{"compound": "silver", "system": "(111)-cut slab, about 12 Å thick, with Cu for the outermost Ag", "method": "revPBE", "remark": "doubtful", "work function Φ [eV]": 4.23}